Computed values

LDA (VWN) gives Ta2AsP (P-6m2, No. 187) (+3% [11-20] uniaxial strain, lateral dimensions fixed) a density of electronic states g(E) within roughly 0.2 eV on either side of the Fermi level of 0.166 states/eV per atom and a Fermi-surface average of v_F of 3.552 10⁵ m/s.

WC predicts that Pt3NiGeSi3 (Pm, No. 6) (16 GPa) has a density of electronic states g(E) within roughly 0.2 eV on either side of the Fermi level of 0.244 states/eV per atom.

DFT-PBE predicts that rock-salt hafnium carbide (Fm-3m, No. 225) ((001)-plane biaxial strain: +1%) has a density of electronic states g(E) within roughly 0.2 eV on either side of the Fermi level of 0.137 states/eV per atom, a strain energy per atom of 4.248 meV per atom and a mean in-plane stress σ_∥ (positive = tensile) of 5.322 GPa.

LDA (VWN) predicts that HfSc (Cmmm) has a density of electronic states g(E) within roughly 0.2 eV on either side of the Fermi level of 2.032 states/eV per atom.

DFT-PBE predicts that ThCr2Si2-type LaCo2P2 ((110)-plane biaxial strain: +3%, cell clamped out of plane) has a density of electronic states g(E) within roughly 0.2 eV on either side of the Fermi level of 0.874 states/eV per atom.

DFT-PBE gives HfZrTaO6 (P3m1) (+1.12% shear strain between [11-20] and [0001]) a density of electronic states g(E) within roughly 0.2 eV on either side of the Fermi level of 0.684 states/eV per atom, a strain energy per atom of 0.458 meV per atom and a shear stress τ of 1.280 GPa.

LAK predicts that IrCuAl3 (P3m1, No. 156) has a density of electronic states g(E) within roughly 0.2 eV on either side of the Fermi level of 0.188 states/eV per atom.

DFT (LDA) predicts that Mn2PBr (R3m) (at 6 GPa) has a density of electronic states g(E) within roughly 0.2 eV on either side of the Fermi level of 0.695 states/eV per atom, a Fermi-surface average of v_F of 1.897 10⁵ m/s, a spin polarization ratio near the Fermi energy of 0.15 % and a highest spin magnetic moment among all atomic sites of 3.015 μB.

PBE+D3(BJ) predicts that Bi2Sb2As3Br3 (Cm, No. 8) (under uniaxial strain of -1.2% in the [010] direction) has a density of electronic states g(E) within roughly 0.2 eV on either side of the Fermi level of 0.257 states/eV per atom, a strain energy per atom of 0.467 meV per atom and a uniaxial stress (tension positive) of -0.478 GPa.

vdW-DF2 gives WTaSeTe3 (P3m1, No. 156) a density of electronic states g(E) within roughly 0.2 eV on either side of the Fermi level of 0.541 states/eV per atom.

DFT (LDA) predicts that AuInO2 (P63/mmc, No. 194) (under uniaxial strain of +2.4% in the [11-20] direction) (remark: doubtful) has a density of electronic states g(E) within roughly 0.2 eV on either side of the Fermi level of 0.062 states/eV per atom.

DFT-PBE predicts that Co2Pt3PdNi2 (Pmm2, No. 25) ((100)-plane biaxial strain: -1%) has a density of electronic states g(E) within roughly 0.2 eV on either side of the Fermi level of 1.413 states/eV per atom, a spin polarization ratio near the Fermi energy of -66.44 %, a highest spin magnetic moment among all atomic sites of 1.934 μB, a strain energy per atom of 2.297 meV per atom and a mean in-plane stress σ_∥ (positive = tensile) of -2.626 GPa.